AlGa$_2$As$_3$ in C2, monoclinic, $\mathrm{Si_{As}}$ defect (site 2 of 3), 1 of 24 replaced by GGA-PBEsol (remark: doubtful) → substitution energy 1.4 eV
Hg$_4$Mg$_2$Se$_3$Te$_3$ in P1, triclinic, $\mathrm{V_{Mg}}$[0] defect (next to 3 Se and 1 Te), vs. pure elements, 36 atoms/cell by r²SCAN+rVV10 → ΔE$_f$ 4.0 eV
Hg$_2$CdS$_3$ (100) in Imm2, orthorhombic, film thickness 10.4 Å by HSE → surface energy γ 0.3 J m⁻²
AlCuCoTa (110) in P4mm, tetragonal, film thickness 6.0 Å by GGA-PBEsol → surface energy γ 2.1 J m⁻²
ZrFe6Ge6 in P6/mmm, neutral Fe-on-Ge antisite (site 2 of 3), 39-atom cell, from the pure elements by GGA-PBEsol (remark: not the ground state) → ΔE$_f$ 1.0 eV
AlAuS$_2$ (110) in P2/c, monoclinic, film thickness 9.4 Å by GGA-PBEsol → electron affinity 5.0 eV
In$_2$PBi (110) in I-42d, tetragonal, film thickness 8.9 Å by HSE → calculated E$_g$ (direct) 1.205 eV
Sr2PdAg3Sb4 in P-4m2 by optB88-vdW (remark: doubtful: it includes the strain energy of another functional's geometry) → formation energy from the elements -0.5 eV atom⁻¹